Simulation summary

| formula | space group | case | method | remark | result |
|---|---|---|---|---|---|
| Zr6CuGa2 | P-62m | - | MACE-MPA-0 (machine-learned potential) | - | shear modulus (VRH average) 39.95 GPa; modulus of elasticity (Hill average) 106.5 GPa; C11 164.5 GPa; C12 74.46 GPa; C13 90.17 GPa; C33 122.3 GPa |
| Ni3Mn3Fe | R3m | - | BEEF-vdW | doubtful: it includes the strain energy of another functional's geometry | formation energy 0.10 eV/atom |
| Fe3Mn | R-3m | +2.4% uniaxial strain along [0001], other dimensions held | DFT-PBEsol | doubtful | E(ε) − E(0) 7.316 meV/atom |
| Bi3Hg4K | P4/mmm | -4.5% biaxial strain in the (001) plane | DFT-HSE06 | - | calculated bandgap 0.00 eV |
| Cd2Mg2Se3Te | C2 | - | GLLB-SC | - | m_e* 0.19 m_0 |
| Cd5Ru6P | Immm | at 20 GPa | rev-vdW-DF2 | - | calculated bandgap 0.00 eV |
| Cd3Mg2S4Se | I-4m2 | - | DFT-PBEsol | - | static dielectric constant κ 8.5 |
| Hg6MgSe5Te2 | R3m | - | PET-OMat-S (machine-learned potential) | without LO-TO splitting | highest Γ-point phonon frequency 286 cm^-1 |
| PbSiO4 | F-43m | on the lattice of SnSiO4 | GW (G₀W₀@HSE06) | - | calculated bandgap 5.60 eV |
| C8H10P2 | P21/c | at 4 GPa | r2SCAN+D3(BJ) | - | calculated smallest direct gap 3.236 eV |
| GaCo2V | Pm-3m | - | DFT-r2SCAN | - | density of states within about 0.4 eV of the Fermi energy 0.540 states/eV per atom; spin polarisation of the electronic states near the Fermi level 78.49 %; largest single-site spin moment (m_max) 1.049 Bohr magnetons |
| AgRu3Y2 | R-3m | - | DFT-r2SCAN | - | formation energy -0.22 eV/atom |
| LiSrTeF | P4/nmm | - | DFT-PBEsol | doubtful | m_h* (harmonic average over directions) 0.554 m_0 |
| Hg2PbMgTe4 | I-42m | - | PET-MAD-S 1.6+D3(BJ) (machine-learned potential) | without LO-TO splitting | highest Γ-point phonon frequency 249 cm^-1 |
| Be2KBO3Br2 | R32 | - | SevenNet-l3i5 (machine-learned potential) | - | formation energy -2.27 eV/atom |
| InAu2Zr3 | P4/mmm | - | LDA+SOC | - | density of states within about 0.2 eV of the Fermi energy 0.891 states/eV per atom |